First-principles data

solid C2H6Cl3NOSi (SMILES CN(C)O[Si](Cl)(Cl)Cl), P21/c molecular crystal with 8 formula units in the primitive unit cell / rev-vdW-DF2 / mean Si-Cl bond length: 2.043 Å / mean Si-O bond length: 1.648 Å / shortest intermolecular Cl-Cl contact: 3.37 Å / shortest intermolecular Cl-O contact: 3.15 Å / shortest intermolecular N-H contact: 2.75 Å
solid CCl3F3Si (SMILES FC(F)(F)[Si](Cl)(Cl)Cl), C2/m molecular crystal with 2 formula units in the primitive unit cell / rev-vdW-DF2 / mean Si-Cl bond length: 2.027 Å / mean Si-C bond length: 1.935 Å / shortest intermolecular Cl-F contact: 3.25 Å / shortest intermolecular F-F contact: 3.01 Å / shortest intermolecular Cl-Cl contact: 3.76 Å